Formula  Case  Functional  Shortest N-Mo bond length between adsorbate and surface [Å]  Shortest W-O bond length between adsorbate and surface [Å]  Maximum change in W–N bond length upon adsorption [Å]  Maximum change in C–N bond length upon adsorption [Å]
W(NtBu)2(NMe2)2 adsorbed on Mo(110), with half a layer of O in threefold hollows (2×1)  coverage 0.55 per nm², intact  r2SCAN+rVV10  2.35  2.23  0.191  0.034